Calculated properties

Within r²SCAN with half a core hole, a random O atom in InGaZnO4 with an amorphous structure (defectless) (remark: such values missed their lab check; a learned potential made the glass) is found to have a mean O K-edge centroid energy for O bonded to 1 In, 1 Ga and 1 Zn (11 sites, 528–548 eV window, 1 eV broadening, calibrated against the experimental ZnO peak) of 538.83 eV and a mean O K-edge centroid energy for O bonded to 1 In, 1 Ga and 2 Zn (7 sites, 528–548 eV window, 1 eV broadening, calibrated against the experimental ZnO peak) of 538.90 eV.